Computed values

| compound | space group | case | functional | remark | result |
|---|---|---|---|---|---|
| Fe$_{5}$Co$_{3}$B$_{8}$ | Cm | - | HSE | - | average DOS within approximately ±0.4 eV of the Fermi level 0.230 states/eV per atom; spin polarization near the Fermi level -21.42 %; maximum local spin moment 2.687 Bohr magnetons |
| TaNi$_{7}$ | P$\bar{6}$m2 | neutral nitrogen in an interstitial position, 24-atom cell | r2SCAN+SOC | - | average DOS within approximately ±0.4 eV of the Fermi level 1.090 states/eV per atom |
| TaW$_{7}$ | P4/mmm | zirconium-on-tantalum substitution, 1 in 4 | GGA-PBEsol | - | average DOS within approximately ±0.4 eV of the Fermi level 0.405 states/eV per atom |
| CaPt$_{3}$B | P$\bar{6}$m2 | nitrogen-on-boron substitution, 1 in 6 | GGA-PBEsol | - | average DOS within approximately ±0.4 eV of the Fermi level 0.300 states/eV per atom |
| Y$_{2}$AgAl$_{8}$ | P4/mmm | - | mBEEF | - | average DOS within approximately ±0.4 eV of the Fermi level 0.324 states/eV per atom |
| orthorhombic PtSi | Pnma | scandium-on-platinum substitution, 1 in 16 | rev-vdW-DF2 | - | average DOS within approximately ±0.4 eV of the Fermi level 0.298 states/eV per atom |
| Hf$_{3}$TaS$_{4}$Se$_{4}$ | Cm | - | rVV10 | - | average DOS within approximately ±0.4 eV of the Fermi level 0.295 states/eV per atom |
| V2W | I4/mmm | - | r²SCAN | - | average DOS within approximately ±0.4 eV of the Fermi level 1.174 states/eV per atom |
| Rh5Te8 | P-3m1 | Cl substituting for Te (3-fold site), 1 in 16 | DFT-LDA | - | average DOS within approximately ±0.4 eV of the Fermi level 0.553 states/eV per atom |
| Sr$_{3}$CuSn$_{3}$ | P$\bar{1}$ | neutral missing tin atom (next to 3 Cu), 28-atom cell | r²SCAN | - | average DOS within approximately ±0.4 eV of the Fermi level 0.300 states/eV per atom |
| Rh$_{3}$Cu$_{5}$ | R$\bar{3}$m | neutral nitrogen in an interstitial position, 32-atom cell | vdW-DF-C09 | - | average DOS within approximately ±0.4 eV of the Fermi level 0.792 states/eV per atom |
| Co2HfSi2 | I4/mmm | Re substituting for Si, 1 in 10 | HSE | - | average DOS within approximately ±0.4 eV of the Fermi level 0.327 states/eV per atom |
| Ta$_{2}$GaC MAX phase | - | gold-on-gallium substitution, 1 in 8 | r²SCAN | - | average DOS within approximately ±0.4 eV of the Fermi level 0.349 states/eV per atom |
| Mn5Si3-type Y$_{5}$Si$_{3}$ | - | - | optB86b-vdW | - | average DOS within approximately ±0.4 eV of the Fermi level 0.671 states/eV per atom |
| Ba$_{3}$NbFe$_{2}$O$_{9}$ | P$\bar{3}$m1 | rhodium-on-iron substitution, 1 in 4 | mBEEF | - | average DOS within approximately ±0.4 eV of the Fermi level 0.163 states/eV per atom; spin polarization near the Fermi level -18.36 %; total spin magnetic moment of the cell 14.6 Bohr magnetons; maximum local spin moment 3.992 Bohr magnetons |
| Al$_{4}$AsP$_{3}$ | Pm$\bar{3}$m | - | r²SCAN | doubtful | average DOS within approximately ±0.4 eV of the Fermi level 0.321 states/eV per atom |
| LiSr$_{3}$Ru$_{2}$O$_{9}$ | P$\bar{3}$ | neutral missing ruthenium atom, 45-atom cell | r2SCAN+SOC | - | average DOS within approximately ±0.4 eV of the Fermi level 0.519 states/eV per atom |
| CsCl-type IrAl | - | lithium-on-iridium substitution, 1 in 16 | r2SCAN+SOC | - | average DOS within approximately ±0.4 eV of the Fermi level 0.160 states/eV per atom |
| Mg$_{2}$Sc$_{2}$Ag$_{3}$Zn | P$\bar{4}$m2 | neutral silver on the magnesium site, 32-atom cell | HSE | - | average DOS within approximately ±0.4 eV of the Fermi level 0.486 states/eV per atom |
| Pd$_{3}$Ni$_{3}$Sn$_{2}$ | Pmmm | - | GGA-PBEsol | - | average DOS within approximately ±0.4 eV of the Fermi level 0.720 states/eV per atom |
| Sc3Ru2Ir | P4/mmm | - | TM | - | average DOS within approximately ±0.4 eV of the Fermi level 0.694 states/eV per atom |
| Ti$_{6}$AuGa$_{5}$ | Immm | - | DFT-LDA | - | average DOS within approximately ±0.4 eV of the Fermi level 0.863 states/eV per atom |
| C14 TaCo$_{2}$ | - | zirconium-on-cobalt substitution (site 1 of 2), 1 in 24 | GGA-PBEsol | - | average DOS within approximately ±0.4 eV of the Fermi level 1.337 states/eV per atom; spin polarization near the Fermi level -4.07 %; maximum local spin moment 0.725 Bohr magnetons |
| SrIrIn$_{4}$ | Pmma | - | GGA-PBEsol | - | average DOS within approximately ±0.4 eV of the Fermi level 0.299 states/eV per atom |
| Ta$_{4}$AlC$_{3}$ MAX phase | - | tungsten-on-tantalum substitution (3-fold site), 12.5% W | r²SCAN | - | average DOS within approximately ±0.4 eV of the Fermi level 0.334 states/eV per atom |
| Hf4MoC5 | R-3m | neutral Hf vacancy (site 2 of 2), 30-atom cell | GGA-PBEsol | - | average DOS within approximately ±0.4 eV of the Fermi level 0.403 states/eV per atom |
| Sc8GeAs5 | I-4 | neutral As vacancy (site 2 of 2), 28-atom cell | r²SCAN | - | average DOS within approximately ±0.4 eV of the Fermi level 0.942 states/eV per atom |
| Nb2Pd9Zn | P4/mmm | - | HSEsol | doubtful: the average over energy may be far from the value at the Fermi level itself, and can even change the other way | average DOS within approximately ±0.4 eV of the Fermi level 0.383 states/eV per atom |
| Au$_{3}$Ag$_{2}$In$_{4}$ | P3m1 | neutral indium on the gold site (next to 4 Ag and 4 In), 36-atom cell | HSE | - | average DOS within approximately ±0.4 eV of the Fermi level 0.296 states/eV per atom |
| Pd3Ni | P4/mmm | neutral Pd vacancy (next to 4 Ni and 8 Pd), 32-atom cell | GGA-PBEsol | - | average DOS within approximately ±0.4 eV of the Fermi level 1.481 states/eV per atom; spin polarization near the Fermi level -37.53 %; total spin magnetic moment of the cell 13.41 Bohr magnetons; maximum local spin moment 0.940 Bohr magnetons |
| Ru$_{2}$CuAl$_{3}$ | Pmma | - | HSE12s | - | average DOS within approximately ±0.4 eV of the Fermi level 0.317 states/eV per atom |
| PtTe | R-3m | Cr substituting for Pt, 1 in 14 | r2SCAN+rVV10 | - | average DOS within approximately ±0.4 eV of the Fermi level 0.464 states/eV per atom; spin polarization near the Fermi level -0.54 %; total spin magnetic moment of the cell 2.893 Bohr magnetons; maximum local spin moment 3.160 Bohr magnetons |